First-principles data

hexagonal ReWC2 in P63/mmc, hexagonal, (11-20) facet | r²SCAN | E_vac − E_F: 4.47 eV